First-principles data

Crystal, Space group, Case, Method, Remark, Result, expt.
orthorhombic Al₆P₅As, #21, -, GFN1-xTB (tight binding), -, bulk modulus 69 GPa, -
tetragonal AgAu₂Pd₉, #123, -, BLYP, -, density of electronic states g(E) within roughly 0.4 eV on either side of the Fermi level 1.232 states/eV per atom, -
cubic IrFr₃F₆, #225, -, hybrid DFT (HSE06), -, calculated largest energy gap near the Fermi level 3.994 eV; calculated HOMO-LUMO gap 3.994 eV, -
monoclinic AlCu₂Pt, #12, "(010) face, t_film = 5.5 Å", DFT (r2SCAN), -, work function 4.50 eV, -
rhombohedral Cd₈SSeTe₆, #160, "neutral S antisite on the Te site (S(Te)) (site 4 of 6), 48-atom cell, μ_i = μ_i(pure element)", PET-OMAD-S (machine-learned potential), -, defect formation energy -0.40 eV, -
rhombohedral Pt₃Ca₂Sb, #166, "neutral Ca antisite on the Sb site (Ca(Sb)), cell size N_atoms = 24", MS1, -, density of electronic states g(E) within roughly 0.4 eV on either side of the Fermi level 0.481 states/eV per atom, -
cubic PdScLiGe, #216, -, DFT-PBEsol, -, ΔE_f -0.80 eV per atom, -
rhombohedral Cd₅SSe₃Te, #160, "(112̄0) face, t_film = 8.6 Å", PET-MAD-S 1.6 (machine-learned potential), -, surface energy 0.32 J/m^2, -
cubic RhNaRb₂F₆, #225, "(110) face, t_film = 12.0 Å", DFT (LDA), doubtful: it includes the strain energy of another functional's geometry, surface energy 0.61 J/m^2, -
Ca2LaSbO6, P21/c, "(001) surface, 12.3 Å film", HISS+SOC, "doubtful: the cells may differ in a second way, such as a distortion that only some of them made, so their differences needn't come from the stated change", calculated band-gap energy 4.62 eV, -
tetragonal Cu₄AuY₅, #123, "(101) face, t_film = 10.2 Å", hybrid DFT (HSE06), doubtful: it includes the strain energy of another functional's geometry, surface energy 1.33 J/m^2, -
SnSi6CGe6, Cm, -, HISS, -, density of electronic states g(E) within roughly 0.4 eV on either side of the Fermi level 0.033 states/eV per atom, -
rhombohedral CrCaF₆, #148, "neutral vacant Ca site (Va(Ca)), 32-atom cell, μ_i = μ_i(pure element)", DFT (r2SCAN), doubtful, defect formation energy 11.48 eV, -
triclinic Tl₄HgS₂, #2, "(100) face, t_film = 11.6 Å", DFT (r2SCAN), -, surface energy 0.20 J/m^2, -
monoclinic Bi₃PS₃, #11, "(010) face, t_film = 10.2 Å", DFT (LDA), -, valence band maximum below the vacuum level 4.79 eV, -
Ca4Ga2Al, R-3m, -, MACE-MPA-0 (machine-learned potential), -, mean atomic volume 28.0 A^3/atom, -
half-Heusler RuVSb, -, "Mn replacing Ru (Mn(Ru)), 1 out of 8", DFT (r2SCAN), doubtful, ΔE_sub 0.86 eV, -
WTe2, P-6m2, "sheet, 1 layer", TASK, -, valence band maximum below the vacuum level 4.56 eV, -
orthorhombic Al₂CuPd₆, #69, -, HSE03, -, calculated band-gap energy 0.00 eV, -
monoclinic Ga₇InSe₄S₄, #6, -, r²SCAN+D3(BJ), -, a 6.415 Å; b-axis length 3.702 Å; unit-cell parameter c 15.96 Å, -
monoclinic Sn₃TaS₈, #10, "P replacing S (P(S)) (site 1 of 4), 1 out of 16", HSE12s, -, density of electronic states g(E) within roughly 0.4 eV on either side of the Fermi level 0.243 states/eV per atom, -
tetragonal ZnNiRhV, #99, "(110) face, t_film = 7.7 Å", hybrid DFT (HSE06), -, density of electronic states g(E) within roughly 0.2 eV on either side of the Fermi level 0.619 states/eV per atom, -
Mn3IrRhSe8, Cm, -, hybrid DFT (HSE06), not the ground state, mean atomic volume 22.5 A^3/atom, -
Ni₂Fe₇, -, "thin film exposing the (0001) face, thickness ≈ 7 Å, indexed as {111} in the underlying cubic cell, Mn substituted for the outermost Fe", PBEsol+SOC, -, net magnetization 2.46 μ_B/atom, -
triclinic Al₄Te₄BrClI₂, #1, -, rev-vdW-DF2, -, mean atomic volume 34.9 A^3/atom, -
hexagonal AuKCl₂, #194, "(112̄0) face, t_film = 5.0 Å", DFT-PBEsol, -, CBM depth below vacuum 2.74 eV, -
TaV2Ge6, C222, -, DFT-PBEsol, -, mean atomic volume 14.8 A^3/atom, -
trigonal Pd₈Ca₃Ba, #156, "neutral Ca antisite on the Pd site (Ca(Pd)) (site 1 of 4), 36-atom cell, μ_i = μ_i(pure element)", r²SCAN+SOC, -, defect formation energy 0.69 eV, -
SrPd2Al, Pmmn, "(010) surface, 13.7 Å film", DFT (LDA), -, work function 3.95 eV, -
zinc orthosilicate-V, #74, "As replacing Zn (As(Zn)) (site 2 of 3), 1 out of 8", TASK, -, calculated largest energy gap near the Fermi level 3.752 eV; calculated HOMO-LUMO gap 0.000 eV, "undoped Zn2SiO4 (willemite, R-3): band gap = 5.4 eV"
Ag2Cr2TiSe6, P-31m, "(10-10) surface, 10.8 Å film", hybrid DFT (HSE06), doubtful: it includes the strain energy of another functional's geometry, surface energy 0.55 J/m^2, -
cadmium germanium diphosphide chalcopyrite, -, "Se replacing Ge (Se(Ge)), 1 out of 8", optB88-vdW, -, calculated largest energy gap near the Fermi level 0.486 eV; calculated HOMO-LUMO gap 0.486 eV, undoped CdGeP2 (I-42d): band gap = 1.8 eV